r2SCAN+rVV10 run on amorphous 55.7ZrO2–13.9La2O3–12.7Al2O3–17.7HfO2 (mol%) (remark: a learned potential made the glass) finished: density = 5.870 g/cm^3, Young's modulus of elasticity = 123 GPa, average coordination number of the cations = 6.21, mean bond length ⟨d⟩ = 2.172 angstrom, formation energy = -3.64 eV atom⁻¹